Computed values

Calculations on W at the Σ19 (116)[1-10] symmetric tilt grain boundary in bcc Mo (substituting for Mo 3.8 Å from the boundary plane, one solute atom per 0.61 nm²) with r²SCAN (remark: this method missed its lab check) yield an E$_{seg}$ vs. substitutional solute in bulk Mo (E$_{seg}$ < 0: segregation favored) of 0.00 eV.